Task: estimate the PBE result for VCrC [P21212].
Answer: largest local spin magnetic moment μ_spin 0.000 μ_B